DFT results

We ran r2SCAN on Zr2VFe3 [R-3m] and found that its saturation magnetic polarisation J<sub>s</sub> is 0.49 T and its spin polarisation P(E<sub>F</sub>) is 22 %.
When EuYAgTe<sub>3</sub> [Cmcm] is calculated with r2SCAN+rVV10, the saturation magnetic polarisation J<sub>s</sub> is 0.46 T.
When Ba<sub>2</sub>Fe(HP<sub>2</sub>O<sub>7</sub>)(P<sub>2</sub>O<sub>7</sub>) [P1] is calculated with r2SCAN+U, the saturation magnetic polarisation J<sub>s</sub> is 0.21 T.
When BaPuF<sub>6</sub> [R-3m] is calculated with r2SCAN+U, the saturation magnetic polarisation J<sub>s</sub> is 0.22 T.
We ran r2SCAN+U on Sr<sub>2</sub>FeRhO<sub>6</sub> [Fm-3m] and found that its saturation magnetic polarisation J<sub>s</sub> is 0.68 T and its spin polarisation P(E<sub>F</sub>) is -100 %.
We ran r2SCAN+rVV10 on C<sub>14</sub>H<sub>8</sub>ClCuN<sub>5</sub>O<sub>4</sub> [Cc] and found that its saturation magnetic polarisation J<sub>s</sub> is 0.033 T.
When Co2NiGaN [P4/mmm] is calculated with r2SCAN, the saturation magnetic polarisation J<sub>s</sub> is 0.48 T and the spin polarisation P(E<sub>F</sub>) is -51 %.
We ran r2SCAN on Y<sub>4</sub>ZrRh<sub>3</sub> [I4/mcm] and found that its saturation magnetic polarisation J<sub>s</sub> is 0.034 T and its spin polarisation P(E<sub>F</sub>) is 10 %.
When Al<sub>2</sub>Am<sub>6</sub>SiS<sub>14</sub> [P3] is calculated with r2SCAN, the saturation magnetic polarisation J<sub>s</sub> is 0.83 T.
We ran r2SCAN+U on NaCuCo<sub>2</sub>F<sub>8</sub> [Cmmm] and found that its saturation magnetic polarisation J<sub>s</sub> is 0.39 T and its spin polarisation P(E<sub>F</sub>) is -43 %.
When Fe<sub>3</sub>O<sub>2</sub>F<sub>4</sub> [P1] is calculated with r2SCAN+U, the saturation magnetic polarisation J<sub>s</sub> is 0.11 T.
We ran r2SCAN+U on Li<sub>3</sub>Cu<sub>4</sub>CoO<sub>8</sub> [C2/m] and found that its saturation magnetic polarisation J<sub>s</sub> is 0.14 T and its spin polarisation P(E<sub>F</sub>) is 60 %.